First-principles data

Nb3WS4Te4 (R3m) | PBE+D3(BJ) (remark: doubtful: the cell and its end members may not have kept one structure) | alloy formation enthalpy from the R3m parent compounds WSTe and NbSTe -0.905 meV/atom
W₃NbS₄Te₄ (R3m) | r2SCAN+D3(BJ)-ATM (remark: doubtful: it includes the strain energy of another functional's geometry) | alloy formation enthalpy from the R3m parent compounds WSTe and NbSTe -2.758 meV/atom